| formula | symmetry | theory | L* value | a* | b* (CIELAB color) | C* |
|---|---|---|---|---|---|---|
| Ti2CoB2 | Cmmm | DFT (r2SCAN) | 76 | -1 | -4 | 4 |
| Ca2PtGa12 | P4/mmm | DFT (r2SCAN) | 82 | -2 | -1 | 2 |